Calculated properties

compound  space group  method  result
BaCuHgF6  #5  r²SCAN  energy offset ΔE to the next same-spin valence band 0.40 eV; energy separation between the spin-up and spin-down valence-band maxima 0.11 eV
PbGeI4  #12  r²SCAN+rVV10  conduction-band effective mass along b 0.25 m_e; effective mass of electrons along the crystallographic c axis 0.31 m_e; effective electron mass along a* 2.6 m_e
CaFeAl4  #51  r²SCAN  relative change in magnetic moment per unit volumetric strain, (dM/M)/(dV/V) 1.56; bulk modulus under hydrostatic loading 72.9 GPa
Y2Cr4Zn3C3  C2/c  r²SCAN  resistivity × MFP, worst axis 88.5 ×10⁻¹⁶ Ω m²
Zn7Al  #139  r²SCAN  second-order elastic constant C11 146 GPa; second-order elastic constant C12 58.8 GPa; second-order elastic constant C13 58.0 GPa; second-order elastic constant C33 146 GPa; second-order elastic constant C44 -0.4 GPa; second-order elastic constant C66 0.6 GPa
TiMnRh2  #123  r²SCAN  atomic volume 14.3 A^3/atom
ZrPdZn2  #11  r²SCAN  Zn–Zn nearest-neighbor distance 2.46 Å; Pd–Zn nearest-neighbor distance 2.54 Å; Zr–Pd nearest-neighbor distance 2.72 Å
Ag6W3O8(TeO3)4  C2/c  HSE  calculated direct gap Eg^dir 3.92 eV; calculated energy gap including spin-orbit interaction 3.79 eV; calculated smallest same-k valence-to-conduction gap with SOC 3.83 eV
Tl2ZrBr5F  I4mm  r²SCAN+rVV10  VB1–VB2 splitting 0.00 eV
Tl5I3Br2  C2/m  HSE  calculated VBM–CBM gap 2.59 eV
RbAgH2Cl4  I222  r²SCAN+rVV10 shifted to the HSE06 gap  refractive index for 589 nm light polarised parallel to the a-axis 1.80; refractive index nb at 589 nm 1.73; real part of the refractive index for E ∥ c at 589 nm 1.66
Nb2Fe3Al  #194  r²SCAN  ratio of absorption cross-section to particle volume for a small sphere suspended in water at wavelengths of 400 to 700 nm 12 μm²/μm³; ratio of absorption cross-section to particle volume for a small sphere suspended in water at wavelengths of 700 to 1350 nm 3.9 μm²/μm³
Mg2Au4Zn3  C2/m  r²SCAN  resistivity × MFP, worst axis 11.4 ×10⁻¹⁶ Ω m²
C4H10CuN2O4  #12  r²SCAN+rVV10  calculated direct gap Eg^dir 1.80 eV
Mg3MnSe4  #215  r²SCAN+rVV10  compression modulus 52 GPa
Y2RhZn  #38  r²SCAN  ΔHf -0.62 eV/atom
Rb7NaBe2O6  P-1  r²SCAN  Vzz at the Na nucleus -1.66 ×10²¹ V/m²; asymmetry parameter of the electric field gradient at Na 0.89; magnitude of the Na quadrupole coupling constant 4.17 MHz; max. NQR freq. (Na) 2.35 MHz
AgBi2IrO6  #146  r²SCAN  atomic volume 14.2 A^3/atom
Tb2FeC4  #72  r²SCAN  Bader partial charge averaged over Tb sites 1.81 e; Bader partial charge averaged over Fe sites 0.62 e; Bader partial charge averaged over C sites -1.06 e
GaTh5Se4  I4/m  r²SCAN+rVV10  colour parameter L* 72; CIELAB red-green coordinate a* 3; CIE b* 9; chroma (C*ab) 9
MgZr4Zn3  #123  r²SCAN  ratio of absorption cross-section to particle volume for a small sphere suspended in water at wavelengths of 400 to 700 nm 13 μm²/μm³; ratio of absorption cross-section to particle volume for a small sphere suspended in water at wavelengths of 700 to 1350 nm 4.6 μm²/μm³
Zr4ZnAlC2  #187  r²SCAN  Vzz at the Zn nucleus -11.5 ×10²¹ V/m²; asymmetry parameter of the electric field gradient at Zn 0.00; magnitude of the Zn quadrupole coupling constant 33.8 MHz; max. NQR freq. (Zn) 10.1 MHz; Vzz at the Al nucleus -5.29 ×10²¹ V/m²; asymmetry parameter of the electric field gradient at Al 0.00
RbI3  Pnma  r²SCAN+rVV10  conduction-band density-of-states effective mass 5.0 m_e; effective density of states in the conduction band at room temperature 2.8e+20 cm⁻³; energy separation between the two lowest conduction bands 0.00 eV; effective mass of holes 3.1 m_e; hole DOS effective mass 5.3 m_e; effective density of states in the valence band at room temperature 3.1e+20 cm⁻³
ZnInMoO4  #74  r²SCAN+U  compression modulus 162 GPa